Simulation summary

magnesia, at a pressure of 9 GPa; PBEsol; VRH shear modulus G 144.7 GPa; Young's modulus E in the Hill approximation 347.5 GPa; C11 371.7 GPa; C12 104.5 GPa; C44 152.6 GPa [observed: MgO (Fm-3m) at ambient pressure: Young's modulus = 332 GPa (298 K, Irtran 5), C44 = 157.1 GPa (single crystal, 300 K, resonant ultrasound spectroscopy); MgO (periclase, Fm-3m) at ambient pressure: shear modulus = 130 GPa (298 K), C12 = 95.1 GPa (single crystal, 298 K); MgO (rocksalt, Fm-3m) at ambient pressure: C11 = 297 GPa (298 K)]
C₂HfNb (I4₁/amd, tetragonal); r2SCAN; DOS within ~0.2 eV of EF 0.259 states/eV per atom; VRH shear modulus G 211.0 GPa; Young's modulus E in the Hill approximation 505.7 GPa; C11 614.2 GPa; C12 112.3 GPa; C13 117.1 GPa
GeC (R-3m), +2.4% uniaxial strain along [0001]; GFN1-xTB (tight binding); average volume per atom 13.1 A^3/atom
InAl3As4 (P-43m); LDA (remark: doubtful: it includes the strain energy of another functional's geometry); ΔHf -0.40 eV atom⁻¹
AlRhRuTa (P4mm, tetragonal); SCAN (remark: doubtful: it includes the strain energy of another functional's geometry); ΔHf -0.80 eV atom⁻¹
xenotime-type lutetium orthoarsenate; PET-OMAD-S (machine-learned potential); C44 46.03 GPa; VRH Poisson's ratio 0.298; longitudinal sound speed in the polycrystalline material 5.369 km s⁻¹; polycrystalline transverse sound velocity 2.881 km s⁻¹; Debye temperature (elastic) 406.8 K
rubidium iodide (Pm-3m, cubic), at the lattice parameters of CsI; PBEsol; directional harmonic mean hole mass ⟨1/mh*⟩⁻¹ 0.974 mₑ
B₂VZr (P4/mmm, tetragonal), at the lattice parameters of ZrVC₂; r2SCAN; bulk resistivity at room temperature 7.0 μΩ cm
indium monoiodide (Cmcm, orthorhombic), at a pressure of 2 GPa; PBEsol; polycrystalline transverse sound velocity 1.525 km s⁻¹; Debye temperature (elastic) 159.7 K
rocksalt strontium sulphide (Fm-3m, cubic), +4.5% biaxial strain in (111), no Poisson relaxation; LDA; E(ε) − E(0) 39.84 meV/atom; average in-plane normal stress (+ tensile, − compressive) 5.021 GPa
BaP₂Pd₂ (I4/mmm, tetragonal); PBEsol (remark: without LO-TO splitting); top zone-centre optical mode 289 cm-1
AlAu₂Cu (I-4m2, tetragonal); SevenNet-l3i5 (machine-learned potential); C11 113.5 GPa; C12 157.0 GPa; C13 108.7 GPa; C33 150.2 GPa; C44 -6.65 GPa